First-principles data

## CuAg3Cd2Ge2Se4Te4 in P1
DFT-LDA results
remark: doubtful: it includes the strain energy of another functional's geometry
mixing energy relative to Ag<sub>2</sub>CdGeSe<sub>2</sub>Te<sub>2</sub> and Cu<sub>2</sub>CdGeSe<sub>2</sub>Te<sub>2</sub> in the C2 structure: 2.058 meV per atom